According to r2SCAN shifted to the HSE06 gap + SOC, AlBiGa<sub>2</sub>Se<sub>6</sub> (C2/c) has a long-wavelength limit of the optical refractive index n<sub>∞</sub> of 2.70, an ion-clamped dielectric constant of 7.29, a refractive index at 589 nm of 3.27, a birefringence in the long-wavelength limit of 0.280, a 589 nm birefringence of 0.846 and a direct-transition absorption onset at α = 1 × 10⁴ cm⁻¹ of 2.02 eV.
At the r2SCAN+rVV10 level, RuTe<sub>4</sub>W<sub>2</sub> (P1) shows an average QTAIM atomic volume of Ru of 16.0 Å^3, an average QTAIM atomic volume of W of 15.5 Å^3 and an average QTAIM atomic volume of Te of 32.5 Å^3.
According to r2SCAN, Au<sub>4</sub>BiLa<sub>2</sub>Zn (P-3m1) has an imaginary part of the interband dielectric function at 0.5 eV of 57, an imaginary part of the interband dielectric function at 0.75 eV of 57, an imaginary part of the interband dielectric function at 1 eV of 39, an imaginary part of the interband dielectric function at 1.25 eV of 23, an imaginary part of the interband dielectric function at 1.5 eV of 17 and an imaginary part of the interband dielectric function at 2 eV of 19.
According to r2SCAN + SOC, C<sub>11</sub>H<sub>12</sub>ClN (P2<sub>1</sub>) has a hole-band spin splitting of 0.00 meV and a spin-splitting energy ΔE (CB) of 0.00 meV.
According to r2SCAN+U, Gd4Cr4O11 (P1) has an energy above the hull (EAH) of 81 meV atom⁻¹ and a crystallographic density D<sub>x</sub> of 7.51 g cm⁻³.
According to r2SCAN, Ca<sub>3</sub>Ga<sub>3</sub>Zn<sub>2</sub> (Cmcm) has a position of the reflectivity dip of 400 nm and a dip reflectance of 46 %.
At the r2SCAN level, Ca<sub>2</sub>PdSi<sub>3</sub> (P6/mmm) shows an optical dielectric constant (real part, 633 nm) of 8.5 and an Im(ε) at 633 nm of 10.
According to HSE06, CsF<sub>6</sub>SrV (Imma) has a max abs(m) in V atomic spheres of 1.53 μB.